Computed values

Crystal; System; Functional; Remark; ²⁹Si A-tensor principal component of least magnitude [MHz]; ²⁹Si A-tensor principal component of second-largest magnitude [MHz]; Largest-magnitude principal component of A(²⁹Si) [MHz]
elemental silicon (Si); gold–oxygen complex (Au(Si)–O(i)), charge 0, spin 1/2, about Cs symmetry, nucleus: Si with 4 Si at 2.33 to 2.36 Å, 4.72 Å from the atom with the most spin, mean of 2 alike; HSE; the isotropic part lacks core polarization; -7.50; -7.58; -14.8